{"formula": "Al5As4Bi", "sg": "I-4, tetragonal", "xc": "PET-OMAD-S (machine-learned potential)", "cell volume per atom [A^3/atom]": 24.4}
{"formula": "CuInO6Si2", "sg": "R3, rhombohedral", "xc": "r2SCAN", "cell volume per atom [A^3/atom]": 9.8}
{"formula": "Al2NPTi6", "sg": "C2/m, monoclinic", "xc": "PET-OMat-S (machine-learned potential)", "cell volume per atom [A^3/atom]": 15.5}
{"formula": "Sn3Si2", "sg": "R-3m", "case": "+2% biaxial strain in the (0001) plane", "xc": "MACE-MPA-0 (machine-learned potential)", "cell volume per atom [A^3/atom]": 29.5}
{"formula": "Se8Sn2TiW", "sg": "C2/m, monoclinic", "xc": "PBEsol", "cell volume per atom [A^3/atom]": 24.5}
{"formula": "Mo3Pt2Rh", "sg": "P3m1, trigonal", "xc": "MACE-MPA-0 (machine-learned potential)", "cell volume per atom [A^3/atom]": 15.5}
{"formula": "AuInSc", "sg": "P-62m, hexagonal", "xc": "PBEsol", "cell volume per atom [A^3/atom]": 19.9}
{"formula": "Mo3S2Se6Ti", "sg": "P3m1, trigonal", "xc": "r2SCAN+D3(BJ)", "cell volume per atom [A^3/atom]": 20.1}